Task: estimate the r²SCAN result for NbCoAuZn (P4mm).
Answer: calculated band gap with SOC 0.00 eV

Task: estimate the r²SCAN+U result for Na₂UPuBr₈ (P2/m).
Answer: uranium site moment 2.75 μB and plutonium site moment 4.82 μB